| Crystal | Space group | Case | Functional | Remark | Ionization potential (IP) [eV] |
|---|---|---|---|---|---|
| CaCu₄P₂ | P4₂/mnm, No. 136 | (001) facet, t_film = 3.7 Å | DFT-PBEsol | - | 4.11 |
| Mg2CdS3 | Fdd2 | (010) surface, 6.0 Å film | HLE17 | - | 7.30 |
| GaAl₃P₃As | P3m1, No. 156 | (11-20) facet, t_film = 5.8 Å | HISS | - | 6.39 |
| SrOsO₃ | C2/m, No. 12 | (001) facet, t_film = 16.4 Å | DFT-r2SCAN | - | 4.23 |
| ScSbSeTe2 | C2/m | sheet, 2 layers | rVV10 | - | 5.35 |
| GeTe | P3m1 | sheet, 1 layer | DFT-HSE06 | doubtful | 5.73 |
| CsGaSe2 | C2/c | (100) surface, 10.5 Å film | DFT (LDA) | - | 4.77 |
| MgBe₂Zn₂S₅ | R3m, No. 160 | (11-20) facet, t_film = 3.7 Å | N12-SX | - | 7.05 |
| Ba₂Se₃ | I4₁md, No. 109 | (110) facet, t_film = 10.7 Å | rev-vdW-DF2 | - | 4.84 |
| Ba₂MgAl₂As₄ | C2/m, No. 12 | (010) facet, t_film = 4.0 Å | HSE12 | - | 4.07 |
| La₂YIn₃Te₆ | C2/m, No. 12 | (010) facet, t_film = 6.7 Å | DFT-HSE06 | - | 3.85 |
| SrLaNiO₄ | I4mm, No. 107 | (100) facet, t_film = 3.8 Å | HSE12 | doubtful: this k-mesh is coarse for a metal | 5.35 |
| BeZnSe₂ | Pmc2₁, No. 26 | (010) facet, t_film = 19.8 Å | DFT-PBEsol | - | 5.62 |
| Ti₂GeO₆ | P4₂/mnm, No. 136 | (001) facet, t_film = 17.6 Å | DFT-PBEsol | - | 5.93 |
| CaTi₂WO₈ | C2/m, No. 12 | (100) facet, t_film = 10.5 Å | DFT-PBEsol | - | 6.69 |
| CrSeBr (chromium selenide bromide) | P3m1, No. 156 | two-dimensional crystal, 2 layers thick | rMS-RPBEl | doubtful | 5.18 |